{"compound": "InW3Te3", "space_group": "P63/m", "method": "r2SCAN+rVV10", "first-neighbor distance r(W–W) [angstrom]": 2.65, "shortest W–Te bond length [angstrom]": 2.86, "shortest In–Te bond length [angstrom]": 3.53}
{"compound": "AmKPo2", "space_group": "R-3m", "method": "r2SCAN+rVV10", "shortest Am–Po bond length [angstrom]": 3.24, "shortest K–Po bond length [angstrom]": 3.57}
{"compound": "Ba2Cu2F2STe", "space_group": "P4mm", "method": "DFT (r2SCAN)", "shortest Cu–S bond length [angstrom]": 2.46, "shortest Ba–F bond length [angstrom]": 2.62, "shortest Cu–Te bond length [angstrom]": 2.65}
{"compound": "Ba2Fe4O11Sm2", "space_group": "Cmmm", "method": "r2SCAN+U", "shortest Fe–O bond length [angstrom]": 1.91, "shortest Sm–O bond length [angstrom]": 2.53, "shortest Ba–O bond length [angstrom]": 2.78}
{"compound": "CoNi2Ir", "space_group": "P2/m", "method": "DFT (r2SCAN)", "shortest Co–Ir bond length [angstrom]": 2.54, "first-neighbor distance r(Ni–Ni) [angstrom]": 2.54}
{"compound": "CaFeNbO7Zr", "space_group": "C2/c", "method": "r2SCAN+U", "shortest Fe–O bond length [angstrom]": 1.86, "shortest Nb–O bond length [angstrom]": 1.89, "shortest Zr–O bond length [angstrom]": 2.05, "shortest Ca–O bond length [angstrom]": 2.40}
{"compound": "Ag5LaSe4", "space_group": "Immm", "method": "DFT (r2SCAN)", "shortest Ag–Se bond length [angstrom]": 2.67, "shortest La–Se bond length [angstrom]": 3.03}
{"compound": "Pt4Si2Sr3", "space_group": "C2/m", "method": "DFT (r2SCAN)", "shortest Pt–Si bond length [angstrom]": 2.35, "shortest Sr–Pt bond length [angstrom]": 3.09}
{"compound": "RhTi2Zr", "space_group": "P4/mmm", "method": "DFT (r2SCAN)", "shortest Ti–Rh bond length [angstrom]": 2.68, "shortest Zr–Ti bond length [angstrom]": 2.98}
{"compound": "C6H20CuMnO16", "space_group": "P-1", "method": "r2SCAN+U+rVV10", "shortest H–O bond length [angstrom]": 0.98, "shortest H–C bond length [angstrom]": 1.09, "shortest C–O bond length [angstrom]": 1.25, "shortest Cu–O bond length [angstrom]": 1.94, "shortest Mn–O bond length [angstrom]": 2.15}
{"compound": "Y4NiGe8", "space_group": "Pmm2", "method": "DFT (r2SCAN)", "shortest Ni–Ge bond length [angstrom]": 2.32, "first-neighbor distance r(Ge–Ge) [angstrom]": 2.53, "shortest Y–Ge bond length [angstrom]": 2.97}
{"compound": "Au5BaMgSi2", "space_group": "P4/mmm", "method": "DFT (r2SCAN)", "shortest Au–Si bond length [angstrom]": 2.40, "shortest Mg–Au bond length [angstrom]": 2.80, "shortest Ba–Au bond length [angstrom]": 3.31}
{"compound": "SSn", "space_group": "Cmcm", "method": "r2SCAN+rVV10", "shortest Sn–S bond length [angstrom]": 2.58}
{"compound": "AlMn2V", "space_group": "P4/mmm", "method": "DFT (r2SCAN)", "shortest Mn–V bond length [angstrom]": 2.60, "shortest Mn–Al bond length [angstrom]": 2.66}
{"compound": "CuMn3Cr8Se16", "space_group": "R3m", "method": "DFT (r2SCAN)", "shortest Cu–Se bond length [angstrom]": 2.42, "shortest Mn–Se bond length [angstrom]": 2.47, "shortest Cr–Se bond length [angstrom]": 2.53}
{"compound": "NbW8", "space_group": "I4/mmm", "method": "DFT (r2SCAN)", "first-neighbor distance r(W–W) [angstrom]": 2.71, "shortest Nb–W bond length [angstrom]": 2.78}
{"compound": "Li4S8SbY3", "space_group": "R-3m", "method": "DFT (r2SCAN)", "shortest Li–S bond length [angstrom]": 2.73, "shortest Y–S bond length [angstrom]": 2.73, "shortest Sb–S bond length [angstrom]": 2.74}
{"compound": "Ag2AsS3", "space_group": "Imm2", "method": "DFT (r2SCAN)", "shortest As–S bond length [angstrom]": 2.21, "shortest Ag–S bond length [angstrom]": 2.54}
{"compound": "Ni6Ge5", "space_group": "C2/m", "method": "DFT (r2SCAN)", "shortest Ni–Ge bond length [angstrom]": 2.34}
{"compound": "ordered W0.5Mo0.5Se2", "space_group": "P-3m1", "method": "r2SCAN+rVV10", "shortest Mo–Se bond length [angstrom]": 2.53, "shortest W–Se bond length [angstrom]": 2.53}
{"compound": "Sc3IrAg2", "space_group": "Cmmm", "method": "DFT (r2SCAN)", "shortest Sc–Ir bond length [angstrom]": 2.79, "shortest Sc–Ag bond length [angstrom]": 2.85}
{"compound": "Nb15Ti", "space_group": "Pm-3m", "method": "DFT (r2SCAN)", "first-neighbor distance r(Nb–Nb) [angstrom]": 2.85, "shortest Ti–Nb bond length [angstrom]": 2.87}
{"compound": "Ba3O9Rh2W", "space_group": "P6_3/mmc", "method": "DFT (r2SCAN)", "shortest W–O bond length [angstrom]": 1.92, "shortest Rh–O bond length [angstrom]": 2.02, "shortest Ba–O bond length [angstrom]": 2.82}
{"compound": "InIr2La8", "space_group": "C2/m", "method": "DFT (r2SCAN)", "shortest La–Ir bond length [angstrom]": 2.90, "first-neighbor distance r(La–La) [angstrom]": 3.24, "shortest La–In bond length [angstrom]": 3.53}